## the reaction CCCHCHCHCC* → CHCHCC* + CHCC* on Mo(110)
rev-vdW-DF2 results
remark: not checked against measurements
energy of reaction with all species adsorbed separately: -0.12 eV

## N2H4* decomposition to 2 NH2* on the (0001) surface of ruthenium already carrying 1.3 cyclopentadienyl (Cp) groups per square nanometer, A = 1.59 nm²
RPBE//rev-vdW-DF2 results
remark: not checked against measurements
energy of reaction with all species adsorbed separately: -1.69 eV